Within GGA-PBE, HfZr [C2/m] is found to have a density ρ of 9.769 g/cm^3, a mean nearest-neighbour distance of 3.142 Å, a lattice parameter a of 11.63 Å, a lattice parameter b of 3.217 Å, a length of lattice vector c of 5.578 Å and a conventional-cell β of 118.5 °.

Within GGA-PBEsol, BiPd4Sr2AsP2 [Amm2, #38] is found to have a density ρ of 7.921 g/cm^3, a mean nearest-neighbour distance of 2.629 Å, a lattice parameter a of 6.309 Å, a lattice parameter b of 6.253 Å, a length of lattice vector c of 10.06 Å and an average bond length from As to its 5 closest atoms of 2.531 Å.